DFT results

Formula, Symmetry, System, Method, Result
PbBa₂As₂, Cmc2₁, "(100) facet, 4.5 Å slab", PBEsol, γ_surf 0.40 J/m²
Li4SeSO8, P-1, -, SevenNet-0 (machine-learned potential), ΔEf -1.70 eV/atom